First-principles data

GGA-PBEsol run on Zr4CoNi(1 0 0) surface (space group I422), 9.5 Å thick film finished: surface energy = 2.10 J/m²
HSE run on ordered In0.25Al0.75P0.75As0.25(0 1 0) surface (space group Cm), 4.0 Å thick film finished: ionization potential = 6.30 eV